DFT results

- Al(CH3)BrCl_ads → Al(CH3)Cl_ads + Br_ads on aluminum-terminated Al3Ti(110): harmonic transition-state theory on optB88-vdW//rev-vdW-DF2 (remark: the same calculation in rev-vdW-DF2 missed its lab check on barriers) decadic logarithm of the forward rate coefficient in s⁻¹ at 200 °C 11.1, decadic logarithm of the forward rate coefficient in s⁻¹ at 300 °C 11.4, decadic logarithm of the forward rate coefficient in s⁻¹ at 400 °C 11.6, log₁₀(k_−1/s⁻¹), reverse step, per site with θ = 1 for each reacting adsorbate, T = 300 °C 12.4, common logarithm of the reaction probability per molecule striking the surface from the gas at 300 °C 0.0
- the reaction SiFCH3* → SiCH3* + F* on Ru(0001): harmonic transition-state theory on r2SCAN+rVV10//rev-vdW-DF2 (remark: the same calculation in rev-vdW-DF2 missed its lab check on barriers) decadic logarithm of the forward rate coefficient in s⁻¹ at 200 °C 4.2, decadic logarithm of the forward rate coefficient in s⁻¹ at 300 °C 5.7, decadic logarithm of the forward rate coefficient in s⁻¹ at 400 °C 6.7, log₁₀(k_−1/s⁻¹), reverse step, per site with θ = 1 for each reacting adsorbate, T = 300 °C 9.1